We ran HSE06 hybrid DFT on the H_i-N_O complex in α-quartz SiO2 (charge +1, spin 1/2, about C1 symmetry, nucleus: O with 2 Si at 1.59 to 1.63 Å, 2.64 Å from the atom with the most spin) and found that its ¹⁷O principal hyperfine coupling constant (smallest in magnitude) is -2.81 MHz, its ¹⁷O principal hyperfine coupling constant (middle by magnitude) is -2.90 MHz, its largest-magnitude principal value of the ¹⁷O hyperfine tensor is -22.0 MHz and its core spin-polarisation contribution to A_iso(¹⁷O) is 5.01 MHz.

When the point defect Si_Hf in HfO2 (hafnium oxide) (Pca21) (charge +1, spin 1/2, about C1 symmetry, nucleus: O with 1 Si at 1.87 Å and 2 Hf at 2.10 to 2.23 Å, 2.23 Å from the atom with the most spin) is calculated with HSE06 hybrid DFT (remark: the electron may be partly the host's own), the ¹⁷O principal hyperfine coupling constant (smallest in magnitude) is -8.20 MHz, the ¹⁷O principal hyperfine coupling constant (middle by magnitude) is -8.82 MHz, the largest-magnitude principal value of the ¹⁷O hyperfine tensor is -131 MHz and the core spin-polarisation contribution to A_iso(¹⁷O) is 34.7 MHz.

When Cl on O's site next to interstitial H in α-Al2O3 (R-3c) (charge +1, spin 1/2, about C1 symmetry, nucleus: O with 4 Al at 1.84 to 1.98 Å and 1 H at 2.01 Å, 2.01 Å from the atom with the most spin) is calculated with HSE06 hybrid DFT (remark: this charge is never the stable one), the ¹⁷O principal hyperfine coupling constant (smallest in magnitude) is -26.2 MHz, the ¹⁷O principal hyperfine coupling constant (middle by magnitude) is -26.3 MHz, the largest-magnitude principal value of the ¹⁷O hyperfine tensor is -53.7 MHz and the core spin-polarisation contribution to A_iso(¹⁷O) is 6.77 MHz.

When Ga on Ti's site in rutile TiO2 (P42/mnm) (charge +1, spin 1, about Cs symmetry, nucleus: O with 3 Ti at 1.93 to 2.00 Å, 2.75 Å from the atom with the most spin, mean of 4 alike) is calculated with HSE06 hybrid DFT, the ¹⁷O principal hyperfine coupling constant (smallest in magnitude) is 0.18 MHz, the ¹⁷O principal hyperfine coupling constant (middle by magnitude) is 0.23 MHz, the largest-magnitude principal value of the ¹⁷O hyperfine tensor is -5.11 MHz and the core spin-polarisation contribution to A_iso(¹⁷O) is 1.37 MHz.

When a vacancy of O next to interstitial H in α-quartz GeO2 (P3121) (charge 0, spin 1/2, about C1 symmetry, nucleus: O with 2 Ge at 1.72 to 1.81 Å, 1.81 Å from the atom with the most spin) is calculated with HSE06 hybrid DFT (remark: this charge is never the stable one), the ¹⁷O principal hyperfine coupling constant (smallest in magnitude) is -25.9 MHz, the ¹⁷O principal hyperfine coupling constant (middle by magnitude) is -26.7 MHz, the largest-magnitude principal value of the ¹⁷O hyperfine tensor is -60.6 MHz and the core spin-polarisation contribution to A_iso(¹⁷O) is 8.88 MHz.

When interstitial N in wurtzite ZnO (P63mc) (charge +1, spin 1, about Cs symmetry, nucleus: O with 1 N at 1.25 Å and 2 Zn at 2.11 to 2.13 Å, 1.25 Å from the atom with the most spin) is calculated with HSE06 hybrid DFT, the ¹⁷O principal hyperfine coupling constant (smallest in magnitude) is 26.5 MHz, the ¹⁷O principal hyperfine coupling constant (middle by magnitude) is -40.6 MHz, the largest-magnitude principal value of the ¹⁷O hyperfine tensor is -68.1 MHz and the core spin-polarisation contribution to A_iso(¹⁷O) is 43.7 MHz.

When the point defect Zn_Ga in InGaZnO4 (indium gallium zinc oxide) (P2/m) (Ga and Zn ordered in rows, charge +1, spin 1, about Cs symmetry, nucleus: O with 2 Ga at 1.91 to 2.15 Å and 2 Zn at 1.97 to 2.01 Å, 2.61 Å from the atom with the most spin, mean of 2 alike) is calculated with HSE06 hybrid DFT, the ¹⁷O principal hyperfine coupling constant (smallest in magnitude) is 0.01 MHz, the ¹⁷O principal hyperfine coupling constant (middle by magnitude) is 0.14 MHz, the largest-magnitude principal value of the ¹⁷O hyperfine tensor is -21.7 MHz and the core spin-polarisation contribution to A_iso(¹⁷O) is 6.13 MHz.

When the point defect O_i in monoclinic ZrO2 (P21/c) (charge +1, spin 1/2, about C1 symmetry, nucleus: O with 1 O at 1.36 Å and 3 Zr at 2.19 to 2.79 Å, part of the defect and with the most spin) is calculated with HSE06 hybrid DFT (remark: this charge is never the stable one), the ¹⁷O principal hyperfine coupling constant (smallest in magnitude) is 57.4 MHz, the ¹⁷O principal hyperfine coupling constant (middle by magnitude) is 59.4 MHz, the largest-magnitude principal value of the ¹⁷O hyperfine tensor is -252 MHz and the core spin-polarisation contribution to A_iso(¹⁷O) is 89.1 MHz.

We ran HSE06 hybrid DFT on the point defect La_Zr in HfZrO4 (hafnium zirconium oxide) (Pc) (polar orthorhombic phase, Hf and Zr in alternate (001) planes, charge 0, spin 1/2, about C1 symmetry, nucleus: O with 1 Hf at 2.08 Å, 1 O at 2.08 Å, 1 Zr at 2.12 Å and 1 La at 2.32 Å, with the most spin) (remark: a lower, rearranged state exists) and found that its ¹⁷O principal hyperfine coupling constant (smallest in magnitude) is 26.9 MHz, its ¹⁷O principal hyperfine coupling constant (middle by magnitude) is 27.7 MHz, its largest-magnitude principal value of the ¹⁷O hyperfine tensor is -234 MHz and its core spin-polarisation contribution to A_iso(¹⁷O) is 74.8 MHz.

When B on Si's site in HfSiO4 (I41/amd) (charge +1, spin 1, about C2v symmetry, nucleus: O with 1 B at 1.41 Å and 2 Hf at 2.17 to 2.28 Å, 2.46 Å from the atom with the most spin, mean of 2 alike) is calculated with HSE06 hybrid DFT (remark: a lower, rearranged state exists), the ¹⁷O principal hyperfine coupling constant (smallest in magnitude) is 4.20 MHz, the ¹⁷O principal hyperfine coupling constant (middle by magnitude) is -6.77 MHz, the largest-magnitude principal value of the ¹⁷O hyperfine tensor is -11.9 MHz and the core spin-polarisation contribution to A_iso(¹⁷O) is 7.45 MHz.

When O on N's site next to a vacancy of N in Si2N2O (Cmc21) (charge +1, spin 1/2, about C1 symmetry, nucleus: O with 2 Si at 1.62 to 1.65 Å, 3.94 Å from the atom with the most spin) is calculated with HSE06 hybrid DFT (remark: this charge is never the stable one), the ¹⁷O principal hyperfine coupling constant (smallest in magnitude) is -26.9 MHz, the ¹⁷O principal hyperfine coupling constant (middle by magnitude) is -27.4 MHz, the largest-magnitude principal value of the ¹⁷O hyperfine tensor is -35.7 MHz and the core spin-polarisation contribution to A_iso(¹⁷O) is 1.50 MHz.

We ran HSE06 hybrid DFT on Cu on Ga's site in β-Ga2O3 (C2/m) (charge -1, spin 1/2, on the Ga site with 6 O at a mean 2.00 Å, about C1 symmetry, nucleus: O with 3 Ga at 1.85 to 2.07 Å and 1 Cu at 1.99 Å, 1.99 Å from the atom with the most spin) and found that its ¹⁷O principal hyperfine coupling constant (smallest in magnitude) is -30.7 MHz, its ¹⁷O principal hyperfine coupling constant (middle by magnitude) is -30.7 MHz, its largest-magnitude principal value of the ¹⁷O hyperfine tensor is -65.6 MHz and its core spin-polarisation contribution to A_iso(¹⁷O) is 8.82 MHz.